Calculated properties

| Crystal | Space group | Case | Method | Shortest La–P bond length, q = +1 [Å] | La off-site displacement, q = +1 [Å] | Shortest La–P bond length, q = 0 [Å] | La off-site displacement, q = 0 [Å] |
|---|---|---|---|---|---|---|---|
| cubic ordered Ga0.75Al0.25P | P-43m | La incorporated on the Ga sublattice, ordered alloy | DD-RSH-CAM | 2.72 | 0.59 | 2.74 | 0.14 |